r2SCAN+rVV10 with HSE06 band edges run on R-3m Bi2GeTe4(0001)/Fd-3m Si(111) heterointerface finished: valence band discontinuity ΔE_v (positive if higher in Bi2GeTe4) = -0.0660 eV, conduction band discontinuity ΔE_c (positive if higher in Bi2GeTe4) = -0.838 eV